DFT results

C2/m CuAl(001) grown on F-43m ZnSe(100) was studied in r²SCAN+rVV10 (remark: this method failed a lab check: work of separation), where its work of separation equals 1.15 J m-2.
Within r²SCAN+rVV10, F-43m InSb(110) grown on F-43m TiCoSb(110) is found to have a work of separation of 1.44 J m-2, a minimum interfacial distance of 2.42 angstrom and an interface dipole potential of 0.03 eV.